First-principles data

With SCAN, we obtain for a neutral vacant Pb site (Va_Pb) in Pb2CdS3 (space group P-3m1) (24-atom cell) a calculated maximum gap around the Fermi energy of 1.244 eV.